Simulation summary

Calculations on a neutral P self-interstitial in InGa6P7 (Imm2, #44) (28-atom cell, chemical potentials of the pure elements) with DFT-HSE06 (remark: doubtful: it includes the strain energy of another functional's geometry) yield a defect formation energy of 3.73 eV.
With DFT-r2SCAN, we obtain for a neutral vacancy on the Pt sublattice (site 3 of 5) in RhPt12In3 (P4/mmm, #123) (32-atom cell, chemical potentials of the pure elements) a defect formation energy of 1.02 eV.